Task: estimate the r²SCAN result for Pd9PtGa2 (space group P4/mmm).
Answer: absorptive part of the interband relative permittivity at 0.5 eV 130, absorptive part of the interband relative permittivity at 0.75 eV 80, absorptive part of the interband relative permittivity at 1 eV 65, absorptive part of the interband relative permittivity at 1.25 eV 45, absorptive part of the interband relative permittivity at 1.5 eV 32 and absorptive part of the interband relative permittivity at 2 eV 18